Computed values

When interstitial F in Ag3InGa2Se6 (I-4) is calculated with the study of a defect in HSE06 (with r2SCAN+rVV10's lattice and size correction), the E_C − E_D (HSE06) is 1.01 eV, the E_A − E_VBM of the defect (HSE06) is 0.29 eV and the deepest defect level from the nearest band edge (HSE06) is 0.29 eV. We ran r2SCAN+rVV10 on FeNbS3 (P21/m) and found that its bulk elastic modulus is 38 GPa. We ran HSE on AgHf7O16 (P1) and found that its calculated band gap is 1.44 eV. When the (3 1 -4) face of Ge6Mg7Nd4 (C2/m, #12) is calculated with r²SCAN, the r²SCAN adsorption energy E_ads of molecularly adsorbed H2 is -0.23 eV.